Calculated properties

Hf3SiO8 (I-42m) was studied in G0W0 with spin-orbit coupling, where its theoretical band gap equals 6.90 eV.
BiTeO4 (Cc) was studied in DD-r²SCANH with spin-orbit coupling, where its theoretical band gap equals 4.23 eV.
AgSbTe (C2/m) was studied in r²SCAN+rVV10, where its theoretical band gap equals 0.00 eV.
Within DD-r²SCANH with spin-orbit coupling, Hg2Sb3Cl (C2/c) is found to have a theoretical band gap of 1.08 eV.
the Ba-Bi compound BaBi2 (P21/m) was studied in HSE06 hybrid DFT, where its theoretical band gap equals 0.00 eV.
Within r²SCAN+D4, ErSeI (Pmmn) (remark: 4f levels left out) is found to have a theoretical band gap of 2.62 eV.
Within HSE06 hybrid DFT, cesium magnesium fluoride (Cs2MgF4) (I4/mmm) is found to have a theoretical band gap of 8.62 eV.
LiBaSrReN4 (P21/m) (without spin polarization) was studied in r2SCAN meta-GGA, where its theoretical band gap equals 2.34 eV.
Within HSE06 hybrid DFT, Hf7ZrO16 (P1) is found to have a theoretical band gap of 5.91 eV.
Measurements on Sr2Al2SiO7 (tetragonal, P-421m) find an optical gap of 5.72 eV (powder, host absorption edge, undoped, diffuse reflectance). Sr-gehlenite (Sr2Al2SiO7) (Cmm2) was studied in HSE06 hybrid DFT, where its theoretical band gap equals 5.86 eV.
Sc6Co5 (I4/mmm) was studied in DFT (PBEsol), where its theoretical band gap equals 0.00 eV.
the Rh-Sn compound Rh2Sn (Pnma) was studied in HSE06 hybrid DFT, where its theoretical band gap equals 0.00 eV.